Simulation summary

MACE-MPA-0 (machine-learned potential) predicts that Mo<sub>3</sub>FeLa<sub>2</sub>C<sub>4</sub> (C222) has a highest zone-centre vibration of the computed cell of 411.4 cm⁻¹.

PBEsol gives La6Cd3In (Pmm2) a lowest optical phonon at the zone centre (negative if imaginary) of 13.97 cm⁻¹.